First-principles data

Q: What does r2SCAN on HSE06 geometries give for the N–N complex (NB–NB) in h-BN (at the measured lattice, charge -1, spin 1/2, about C1 symmetry, nucleus: B with 3 N at 1.43 to 1.45 Å, 2.43 Å from the atom with the most spin) (remark: a lower, rearranged state exists; in a test radical the isotropic part was over 25% off the all-electron value)?
A: The a_iso(¹¹B) is 17.8 MHz and the axial part b of the boron-11 hyperfine tensor (where A∥ = a + 2b) is 2.11 MHz.